Computed values

We ran r²SCAN on Sc4SbPTe2 (No. 10) and found that its plasma frequency is 3.16 eV, its rms Fermi velocity is 4.23 ×10⁵ m/s, its resistivity times mean free path is 21.9 ×10⁻¹⁶ Ω m², its lowest plasma frequency is 2.56 eV, its highest plasma frequency is 3.68 eV and its resistivity times mean free path along best axis is 16.4 ×10⁻¹⁶ Ω m².
We ran r²SCAN on BiCd2O2(AsO4) (No. 36) and found that its r2SCAN gap without the coupling is 2.83 eV.
When SrAl2(P2O7)2 (No. 2) is calculated with r²SCAN, the elastic constant (C11) is 202 GPa, the elastic constant (C12) is 51.5 GPa, the elastic constant (C13) is 48.2 GPa, the elastic constant (C22) is 228 GPa, the elastic constant (C23) is 56.0 GPa and the elastic constant (C33) is 146 GPa.
We ran r²SCAN on Cu2Ge (No. 62) and found that its permittivity at 633 nm (ε1) is -20 and its permittivity at 633 nm (ε2) is 14.